Calculated properties

Compound & Space group & Case & Theory & Remark & Result \\
\hline
CrB-type scandium monosilicide & - & - & RPBE + Boltzmann transport & the same calculation in r2SCAN missed its lab check & EMFP at 295 K, ∥ a (ρλ product / phonon-limited resistivity) 8.24 nm; electron mean free path in the b direction at 295 K, as the ρλ product over the electron-phonon resistivity 9.47 nm; λ$_{c}$ at 295 K, electron mean free path from (ρλ)_c/ρ$_{ph}$,c 7.62 nm; current-weighted electron MFP along a at 295 K 8.53 nm; current-weighted average electronic mean free path in the b direction at 295 K 9.76 nm; current-weighted average electronic mean free path in the c direction at 295 K 8.14 nm \\
the reaction CH3CO* → CH3* + CO* on Mo(110) & - & - & rev-vdW-DF2 & this method missed its lab check & reaction barrier measured from the adsorbed reactant 1.37 eV \\
Nd-doped Pbcn HfO$_{2}$ (6.25 cat.% Nd) with compensating O vacancies on 1.56% of O sites & - & stress-free, one quasi-random Hf30Nd2O63 cell & HSE06 on r2SCAN+rVV10 geometries & not checked against measurements; 4f levels left out & calculated band gap E$_{g}$ (counting any defect levels) 4.91 eV \\
bare TiN(100) & - & reaction BuCN → C5H8N* + H* (by C-H scission, with the H going to the surface's N; BuCN = pentanenitrile), 1.16 nm² cell & rev-vdW-DF2//r2SCAN+rVV10 & not checked against measurements & adsorbed-product state energy with respect to the isolated reactants -0.24 eV \\
splitting of chemisorbed SiHF$_{2}$ into adsorbed SiHF and a fluorine adatom on Si-terminated NbSi$_{2}$(10$\bar{1}$2) & - & - & RPBE//rev-vdW-DF2 & - & reaction barrier measured from the adsorbed reactant 0.45 eV \\
N_O in amorphous In-Ga-Zn-O (In:Ga:Zn = 4:1:1) & - & at an O site originally bonded to In at 2.08 Å, In at 2.12 Å, In at 2.13 Å & DD-PBE0 & a learned potential made the glass; not checked against measurements, and a related check on crystals missed; one site in one model & E$_{CBM}$ - E(−/+) 0.41 eV; E(−/+) - E$_{VBM}$ 2.46 eV \\
amorphous mixed oxide of indium, gallium and zinc in the atomic proportions 5:1:3 & - & O atom (bonded to 2 In and 2 Zn at 1.98 to 2.17 Å) (the lower in coupling of 2 such), defect-free, quenched sample 1 & r²SCAN & such values missed their lab check; a learned potential made the glass & C_Q (e²qQ/h) of ¹⁷O -2.63 MHz; quadrupole asymmetry parameter η 0.67 \\
P21/c Hf$_{0.5}$Zr$_{0.5}$O$_{2}$ co-doped with 6.25% Al and 6.25% Ga on the cation sublattice, charge-compensated by vacancies on 3.12% of O sites & - & stress-free, one quasi-random Hf14Zr14Al2Ga2O62 cell & r2SCAN+rVV10 & - & effective coordination number of Ga 4.9; d$_{mean}$(Ga), bond length 1.947 Å; effective coordination number of O 3.3; d$_{mean}$(O), bond length 2.095 Å \\
substitutional B at a site 4.1 Å below the Cu(111) surface & - & - & rev-vdW-DF2 & this method missed its lab check on pure metals & formation energy of substitutional B at the Cu site relative to BH$_{3}$(g) − 3/2 H$_{2}$(g) and Cu(s) 0.72 eV \\
V_O–F complex near the a-Al$_{2}$O$_{3}$/a-InGaZnO$_{4}$ interface & - & 5.1 Å into the amorphous Al2O3 from interface 1 & HSE & one site in one model; a nearby site is lower; a lower state of another sort isn't counted; a lower structure may be missing; not checked against measurements & energy required to remove the F atom to a free atom, with the Fermi level at the VBM of amorphous InGaZnO$_{4}$ 3.52 eV; binding energy E$_{b}$ referenced to an isolated F atom, positive for a bound state, for the Fermi level at the middle of the amorphous InGaZnO$_{4}$ band gap 4.83 eV; energy required to remove the F atom to a free atom, with the Fermi level at the CBM of amorphous InGaZnO$_{4}$ 6.14 eV \\
solid C8H18Cl4Si2 (SMILES CC(C)(C)[Si](Cl)(Cl)[Si](Cl)(Cl)C(C)(C)C) & - & molecular crystal, space group P-1, 1 formula unit per primitive cell & rev-vdW-DF2 & this method missed its lab check on differences between like compounds & ZPE correction to the sublimation energy -1.9 kJ/mol \\
gaseous (tert-butylimido)tris(diethylamido)niobium (Nb(NtBu)(NEt2)3) & - & Nb atom (bonded to 4 N), isolated molecule & HSE06 ΔSCF on r2SCAN+rVV10 geometries & its lab check passed, but lacked some of these elements; less sure for a transition metal in a compound & shift in Nb 3d5/2 core ionisation energy relative to niobium attached to 5 Cl in NbCl$_{5}$ gas -5.10 eV \\
the gas-phase reaction Ca(OEt)2 → CaH(OEt) + MeCHO & - & - & transition-state theory on r2SCAN-D4//PBE0-D3(BJ) & not checked against measurements; the saddle lies below the separated products & decadic logarithm of k∞ in s⁻¹ at a temperature of 200 °C -6.6; decadic logarithm of k∞ in s⁻¹ at a temperature of 300 °C -2.1; decadic logarithm of k∞ in s⁻¹ at a temperature of 400 °C 1.0 \\
the gas-phase dissociative ionization e⁻ + Mg(NH2)(OtBu) → Mg(NH2)⁺ + OtBu + 2 e⁻ & - & - & ωB97M-V//ωB97X-D3(BJ) & not checked against measurements & thermodynamic threshold (T = 0 K) 11.22 eV \\
isolated slab with 5 metal-atom layers built from bulk non-polar Pbcn ZrO$_{2}$ in the (111) orientation & - & indexed on a 5.0 × 5.6 × 5.2 Å cell, with 2 H2O taken up on each face per 48 Å² cell & one-shot HSE06 on r2SCAN+rVV10 orbitals and geometries & not checked against measurements & parent bulk phase energy with the monoclinic (P21/c) bulk set to zero 108.6 meV per cation \\
gaseous PO2H⁺ & - & doublet, cation of: hydridodioxophosphorus & ωB97X-D3(BJ) & - & Hirshfeld charge of the phosphorus atom 0.87 e; lowest O Hirshfeld atomic charge -0.14 e; max. Hirshfeld charge on one O atom 0.10 e; Hirshfeld charge of the hydrogen atom 0.17 e; Hirshfeld ρ$_{s}$(P) 0.06; lowest integrated spin density on a single O atom (Hirshfeld partitioning) 0.05 \\
2H-WSe2 & P63/mmc & Ru on W's site & r2SCAN+rVV10 & the spin is unsure; a lower state may be missing & no. of unpaired electrons for defect charge -1 1; m$_{loc}$(Ru), q = -1, PAW-sphere projection 0.29 μB \\
TaN & Fm-3m & randomly placed O atoms on N sites, 2.9 per 100 lattice sites, or 6% of the N sites & GGA-PBEsol & the perfect host distorts too & theoretical density 15.3 g/cm3; volume change relative to the perfect crystal with the same number of lattice sites (uncertainty at least 0.5 percentage points) 0.6 % \\
N_O in amorphous In-Ga-Zn-O (In:Ga:Zn = 1:1:4) & - & Fermi level at the conduction band minimum, against ½N2 and ½O2 & DD-PBE0 & a learned potential made the glass; not checked against measurements, and a related check on crystals missed; a single hole may be bound too weakly & SD of E$_{form}$ over sites (charge state 0) 0.18 eV \\
gas-phase electron-impact dissociative ionization IrCl2Br + e⁻ → Br⁺ + IrCl2 + 2e⁻ & - & - & CCSD(T)//ωB97X-D3(BJ) & not checked against measurements & thermodynamic threshold (T = 0 K) 13.64 eV \\
amorphous mixed oxide of indium, gallium and zinc in the atomic proportions 1:2:1 & - & Ga atom (bonded to 4 O; 3.97 Å from the defect) at interstitial H (charge +1; as a hydroxyl; nearest metals In at 2.7 Å, Ga at 2.9 Å, In at 2.9 Å, Ga at 3.2 Å and Ga at 3.3 Å) & r²SCAN & not checked against measurements; a learned potential made the glass; includes a lasting rearrangement of the glass; without the cell's charged background, about 0.2 eV higher per unit of positive charge; with the core hole its sign may differ & Ga 1s BE shift (initial state only) vs. mean Ga BE of the defect-free film -0.13 eV; Ga 1s binding energy shift without final-state effects, relative to the same atom in the absence of the defect 0.00 eV \\
baddeleyite-type hafnium oxide & - & complex of a F-on-O substitution and a Ti-on-Hf substitution, in its lowest form at each charge & r²SCAN & not checked against measurements & relaxation volume in charge state -1 with the Fermi level at the valence band maximum 3.2 Å3; defect relaxation volume in charge state -1 at E$_{F}$ = E$_{CBM}$ 2.4 Å3 \\
otherwise hydrogen-covered (0001) face of 4H-SiC with bilayer steps & - & reaction SiH2Cl* + H* → SiH2* + HCl(g) (elimination from an adsorbed fragment; the group's Cl leaves with the other site's H, and its Si atom bonds to that site) at an atom of a step's edge and a top atom bonded to it (C-SiH2Cl and Si-H), 2.62 nm² cell & rev-vdW-DF2//r2SCAN+rVV10 & not checked against measurements; the initial surface has a lower form & overall reaction energy, products separated 2.47 eV; ΔE$_{rxn}$ (adsorbed products, before desorption) 2.24 eV \\
rutile-based superlattice of TiO$_{2}$ and SiO$_{2}$ layered parallel to the (110) plane & - & 1 and 3 cation planes in turn, stress-free, space group Pmm2 & r2SCAN+rVV10 & not checked against measurements & average bond length at the Ti sites 1.867 Å; minimum bond length around Ti 1.818 Å; effective coordination number of Ti 5.6; max. Ti displacement from ideal site 0.17 Å; average bond length at the Si sites 1.802 Å; minimum bond length around Si 1.774 Å \\
gaseous MoO(SiH3)(OH)Br2 & - & - & ωB97X-D3(BJ) & - & dipole moment μ 1.37 D \\
SiC_ads on iridium (211) & - & - & rev-vdW-DF2 & - & nearest surface Ir distance from adsorbate C 1.99 Å; nearest surface Ir distance from adsorbate Si 2.42 Å; C–Si bond length in the adsorbate 1.97 Å \\
the aqueous cleavage of the Ga-P bond of Ga(OH)2(H2O)-PH2 (a cluster model of GaP) by acid hydrolysis with H3O⁺ & - & 2 further explicit waters, etchant at 1 mol/L, hydrolysis & ωB97M-V/SMD//B3LYP-D4 & this method missed its lab check; a structure keeps a stray imaginary mode; includes the metal's uptake of water; the metal may hold too few waters & free-energy change at 25 °C from the separated reactants to the intermediate with the bond unbroken and no new group besides water on the metal -5.2 kJ/mol \\
TS1 of Si(OH)$_{3}$-OSi(OH)$_{3}$ + H2O (Si–O scission, H$_{2}$SO$_{4}$-assisted, aqueous, SiO$_{2}$ cluster model) & - & 3 further explicit waters, etchant at 1 mol/L, its parts already together, associative path; at this point: Si-O forms & B3LYP-D4/C-PCM & - & Si(central)–O(leaving) bond length 1.637 Å; magnitude of the imaginary vibrational frequency 108 cm⁻¹; bond-forming Si–O distance 2.198 Å; angle between the incoming and leaving groups at the reaction center 81 ° \\
Si-alloyed polar Pca2₁ HfO$_{2}$ with Si on 6.25% of cation sites & - & (001) film at -1% biaxial strain, one quasi-random Hf30Si2O64 cell, uniform polarization reversal through the tetragonal structure & HSE06 on r2SCAN+rVV10 geometries & the tetragonal structure is distorted & calculated band gap E$_{g}$ (at the transition state) 6.08 eV \\
an adlayer of AlCl on Ru(0001) & - & 1.02 nm² cell & r2SCAN+rVV10//rev-vdW-DF2 & not checked against measurements; lies above a mixture of thinner and denser layers in rev-vdW-DF2 & integral adsorption energy per adsorbate at 2.9 nm⁻² (negative if bound) -3.69 eV; integral adsorption energy per adsorbate at 3.9 nm⁻² (negative if bound) -3.82 eV; integral adsorption energy per adsorbate at 5.9 nm⁻² (negative if bound) -3.87 eV \\
ZnEt2 adsorbed on Si0.5Ge0.5(100), with OH on each dimer's Si and H on its Ge, on alternate sides of the row & - & coverage 0.82 per nm², reacted: split into ZnC2H5 (on Ge and O) and C2H5 (on Si), 1 Zn-C bond opened & RPBE-D3//r2SCAN+rVV10 & not checked against measurements; one random arrangement of the alloy; other products may be lower & ΔE$_{ads}$, reactive, from the gas phase (exothermic < 0) -1.09 eV \\
L12 Al3Sc(111) / Si-terminated fluorite CoSi2(111) junction & - & listed from the bottom up, matched at 3:7 surface cells, strained by up to 0.3%, each crystal's close-packed rows turned from the last one's by 11° & r²SCAN & an idealized interface & net Bader charge per unit area of the lower Al$_{3}$Sc 7.3 e/nm²; Q$_{Bader}$/A of the upper CoSi$_{2}$ -7.3 e/nm² \\